An O atom (neighbours Ga at 1.84 Å (which has 4 O), Ga at 1.90 Å (5 O), In at 2.13 Å (4 O); 3.03 Å from the defect) at interstitial H (charge -1; as H on metal; nearest metals In at 1.7 Å, Zn at 3.0 Å, Ga at 3.2 Å, Zn at 3.4 Å and Zn at 3.5 Å) in amorphous InGaZnO4 (cooled at 270 K/ps) was studied in HSE06 on r2SCAN geometries (remark: such values missed their lab check; a learned potential made the glass; usually not the lowest form at this charge), where its nuclear quadrupole coupling constant C_Q of ¹⁷O equals 6.60 MHz and its asymmetry parameter η of the electric field gradient tensor equals 0.16. an isolated HfO2(100) slab of 12 cation layers cleaved from the bulk polar orthorhombic Pmn21 phase (indices defined for lattice constants 3.4, 5.1, 3.8 Å, nothing adsorbed) was studied in r2SCAN+rVV10 (remark: not checked against measurements), where its average bond distance in metal layer 1 counting inward from the surface (mean of top and bottom) equals 2.044 angstrom, its average bond distance in metal layer 2 counting inward from the surface (mean of top and bottom) equals 2.131 angstrom, its average bond distance in metal layer 3 counting inward from the surface (mean of top and bottom) equals 2.120 angstrom, its average bond distance in metal layer 4 counting inward from the surface (mean of top and bottom) equals 2.131 angstrom, its average bond distance in metal layer 5 counting inward from the surface (mean of top and bottom) equals 2.127 angstrom and its average bond distance in metal layer 6 counting inward from the surface (mean of top and bottom) equals 2.128 angstrom. HfCl4 on clean β-Ga2O3(010) (coverage 0.73 × 10¹⁴ cm⁻², molecular state) was studied in r2SCAN+rVV10 (remark: the surface is metastable, as it has a lower form; at best metastable, as a reacted form is lower in r2SCAN+rVV10; a bond of the surface opens), where its shortest bond length between an Cl atom of the adsorbate and an Ga atom of the surface equals 2.27 angstrom, its shortest bond length between an Hf atom of the adsorbate and an O atom of the surface equals 2.06 angstrom and its largest change in hafnium-chlorine bond length on adsorption equals 0.377 angstrom. A surface Ru atom (bonded to H, 6 Al and 4 Ru, and to C of the adsorbate; 0.1 Å above the adsorbate-free surface's top heavy atom) beside reacted ZnEt2 (split into C2H5Zn (on Ru) and C2H5 (on Ru)) on bare RuAl(110) (coverage 1.00 per nm²) was studied in PBEsol ΔSCF on r2SCAN+rVV10 geometries (remark: its lab check passed, but had no case like this; its calibration, in a metal, may not carry over; other products may be lower), where its BE(Ru 3d5/2) relative to the Fermi edge with single-line experimental calibration equals 278.77 eV. Within ωB97X-D3(BJ), gaseous SnClBr⁺ (doublet, cation of: bromochlorotin) is found to have an energy of zero-point vibrations of 0.048 eV. Ti-doped polar orthorhombic HfO2 (Pca2₁) with Ti on 12.5% of cation sites ((111)-oriented film, ε = 0% (biaxial), one Hf28Ti4O64 special quasirandom structure, monodomain, x1 along the long cell axis, x3 along P referenced to fluorite) was studied in DFT-PBEsol (remark: not checked against measurements), where its piezoelectric charge constant d33,f of a clamped film, perpendicular to the film plane equals -2.75 pm/V. the reaction Al(Me-amd)(CH3)* → Al(CH3)* + Me-amd* on Ni(111) (Me-amd: N,N'-dimethylacetamidinate) was studied in rev-vdW-DF2 (remark: this method missed its lab check), where its energy barrier for the surface reaction from the adsorbed initial state equals 0.47 eV. oxygen-deficient Sc-doped rutile TiO2 (2 Ti-site Sc and 1 O vacancy in 8 f.u.) (most stable of the arrangements considered, (001) epilayer, +2% equibiaxial strain, symmetry Imm2) was studied in DFT-PBEsol (remark: not checked against measurements), where its calculated band gap equals 2.35 eV. single Ti atom on free-standing monolayer 1H-WSe2 with a V_WSe6 vacancy complex (one W and its six Se neighbours missing) was studied in RPBE on r2SCAN+rVV10 geometries (remark: the same calculation in r2SCAN+rVV10 missed its lab check; may not be converged; includes a lasting relaxation of the sheet; the empty opening is metastable), where its saddle-point energy for permeation relative to the free atom equals -6.56 eV and its energy at the through-sheet saddle point with respect to an adatom on the defect-free sheet equals -5.38 eV. Within B3LYP-D4/C-PCM with 12 explicit outer waters, C3H8NO2S⁺(aq) (singlet, protonated at amine N, carboxyl O and thiol S; ligand, in any protonation state: L-cysteinate) is found to have an average number of hydrogen bonds donated to outer-sphere water molecules of 3.3 and a mean number of H-bonds accepted by the solute from the outer waters of 2.3. gaseous RuMeF2 (name: difluoro(methyl)ruthenium) was studied in ωB97M-V//ωB97X-D3(BJ) (remark: not checked against measurements), where its VIE equals 9.88 eV, its vertical electron affinity EA_v equals 1.77 eV, its AEA equals 1.94 eV and its E(neutral) − E(anion) at the anion's equilibrium geometry equals 2.04 eV. Within HSE06-D3(BJ)//r2SCAN+rVV10, the reaction O-H* + Ta(NMe2)5 → O-Ta(NMe2)4* + HNMe2 (Ta(NMe2)5 = pentakis(dimethylamido)tantalum) on methylated amorphous SiO2 (a model of SiOCH), with 2.8 Si-CH3 and 1.4 OH per nm² (1.45 nm² cell) (remark: not checked against measurements; one patch of a glass that a learned potential made; the slab may have a lower form) is found to have an energy change of reaction from isolated reactants to adsorbed products of -1.76 eV, a ΔE_rxn (separated reactants → separated products) of -1.58 eV and an energy required to desorb the gaseous product of 0.18 eV.